ordered IrSnSe0.5S0.5 (Pc), -2.4% biaxial strain in the (010) plane; DFT-r2SCAN; effective mass of electrons: 1.91 m_e
delafossite CuAlO2 (R-3m), +2% uniaxial strain along [0001]; DFT (LDA); effective mass of electrons: 0.68 m_e
1:2 ordered perovskite Ba3NiNb2O9, -2.25% uniaxial strain along [11-20], other dimensions held; DFT-r2SCAN; effective mass of electrons: 1.15 m_e
CS14 (R-3m), +3% biaxial strain in the (0001) plane, other dimensions held; HSE06+D3; effective mass of electrons: 0.74 m_e
Ca2ZrSnO6 (Pmm2), on the lattice of Pb2ZrSnO6; DFT-PBEsol; effective mass of electrons: 0.40 m_e
BaGe3O4 (P-62c); DFT-HSE06; effective mass of electrons: 0.51 m_e
delafossite AgScO2 (R-3m); r2SCAN+D3(BJ); effective mass of electrons: 0.60 m_e
Be2Mg5S4Se3 (R3m); DFT-PBEsol; effective mass of electrons: 0.25 m_e
BaScGeF (P4/nmm); DFT-PBEsol; effective mass of electrons: 2.31 m_e
InGa6P3As4 (R3m), +3% biaxial strain in the (0001) plane, other dimensions held; DFT-r2SCAN; effective mass of electrons: 0.05 m_e
TlInCl6 (C2), -2.4% biaxial strain in the (001) plane; mBEEF; effective mass of electrons: 1.11 m_e
BSeS (P-1); DFT-r2SCAN (remark: doubtful); effective mass of electrons: 2.37 m_e